Bi₂InSSbTe₅ in Pm by r2SCAN+rVV10 (remark: doubtful: it includes the strain energy of another functional's geometry) => E_mix (ref. Bi₂Sb₂STe₅ and Bi₂In₂STe₅, both P2/m) -10.61 meV per atom